Simulation summary

Q: What does hybrid DFT (HSE06) give for C on Si's site in β-Si3N4 in P63/m (charge -3, spin 1/2, about C1 symmetry, nucleus: N with 3 Si at 1.66 to 1.89 Å, 2.51 Å from the atom with the most spin) (remark: this charge is never the stable one)?
A: The isotropic ¹⁴N hyperfine coupling a is 8.23 MHz, the axial ¹⁴N hyperfine coupling b (A∥ = a + 2b) is 2.01 MHz, the quadrupole coupling eQVzz/h of ¹⁴N is -2.02 MHz, the field-gradient asymmetry η is 0.34, the net spin on the atom (in its Voronoi cell) is 0.035 electrons and the net s spin on the atom (in its PAW sphere) is 0.003 electrons.

Q: What does r²SCAN on HSE06 geometries give for the vacancy–oxygen complex (V_N–O_N) in AlN (charge -1, spin 1/2, about Cs symmetry, nucleus: N with 4 Al at 1.88 to 2.01 Å, 2.01 Å from the atom with the most spin, mean of 2 alike) (remark: in a test radical the isotropic part was over 25% off the all-electron value)?
A: The isotropic ¹⁴N hyperfine coupling a is 21.2 MHz and the axial ¹⁴N hyperfine coupling b (A∥ = a + 2b) is 1.72 MHz.